Calculated properties

1. N at the Σ11 (113)[1-10] symmetric tilt grain boundary in fcc Ir, one solute atom per 0.86 nm²: r2SCAN (remark: this method missed its lab check) segregation energy at the most stable site, relative to an interstitial site in bulk Ir (negative = favorable segregation) -0.50 eV